Calculated properties

Hf3V5N8 (Pmm2) / PET-OMat-S (machine-learned potential) / formation energy: -1.27 eV/atom
GaBO2S (Ima2) / PBE (remark: doubtful: it includes the strain energy of another functional's geometry) / formation energy: -1.48 eV/atom
Ga2Al2N3As (P3m1) / PBEsol (remark: doubtful: it includes the strain energy of another functional's geometry) / formation energy: -0.74 eV/atom
Fe5Ni2 (C2/m, No. 12) / PBE (remark: doubtful: it includes the strain energy of another functional's geometry) / formation energy: 0.07 eV/atom
NbWS4 (P-6m2, No. 187) / LDA (remark: doubtful: it includes the strain energy of another functional's geometry) / formation energy: -1.09 eV/atom
AgInOTe (P3m1) / PBE / formation energy: -0.41 eV/atom
LaNbO4 (I4_1/a, No. 88) / revPBE (remark: doubtful: it includes the strain energy of another functional's geometry) / formation energy: -3.02 eV/atom
NbW2MoS8 (P3m1, No. 156) / PET-OMat-S (machine-learned potential) (remark: doubtful: it includes the strain energy of another functional's geometry) / formation energy: -0.85 eV/atom
MgZn2O3 (Cm, No. 8), Cm-type order, 44% pairs of dissimilar atoms / rVV10 (remark: doubtful: it includes the strain energy of another functional's geometry) / formation energy: -1.99 eV/atom
LuNi2B2C (I4/mmm) / MACE-MPA-0 (machine-learned potential) / formation energy: -0.54 eV/atom
Cu2CdWO4 (I4mm, No. 107) / PBEsol / formation energy: -0.82 eV/atom
LuIn3 (Pm-3m, No. 221) / vdW-DF-cx / formation energy: -0.36 eV/atom
Fe2PdPtNi4 (Pmm2, No. 25) / optB88-vdW (remark: doubtful: it includes the strain energy of another functional's geometry) / formation energy: -0.08 eV/atom
nickeline (NiAs) / r2SCAN+rVV10 (remark: doubtful: it includes the strain energy of another functional's geometry) / formation energy: -0.32 eV/atom [experiment: formation enthalpy -72 kJ/mol, or -0.373 eV/atom (hexagonal, 298 K)]
NbRu (Cmmm, No. 65) / r2SCAN (remark: doubtful: it includes the strain energy of another functional's geometry) / formation energy: -0.10 eV/atom
Ta3Zr2C3Si2 (R3m, No. 160) / PET-OMAD-S (machine-learned potential) / formation energy: -0.68 eV/atom